DFT results

Calculations on gaseous CrO2Br2 (name: dibromodioxochromium) with ωB97M-V//ωB97X-D3(BJ) yield a Cr(3d) character of the attached electron's orbital at the anion's equilibrium geometry of 60 %, a Br(4p) character of the attached electron's orbital at the anion's equilibrium geometry of 19 %, an O(2p) character of the attached electron's orbital at the anion's equilibrium geometry of 17 %, an excess-electron orbital weight outside the occupied free-atom shells (relaxed anion) of 5 % and an RMS radius of the excess-electron orbital in the relaxed anion of 1.5 angstrom.
Calculations on gaseous CrOBr3 (name: tribromooxochromium) with ωB97M-V//ωB97X-D3(BJ) yield a Cr(3d) character of the attached electron's orbital at the anion's equilibrium geometry of 55 %, a Br(4p) character of the attached electron's orbital at the anion's equilibrium geometry of 35 %, an O(2p) character of the attached electron's orbital at the anion's equilibrium geometry of 7 % and an RMS radius of the excess-electron orbital in the relaxed anion of 1.7 angstrom.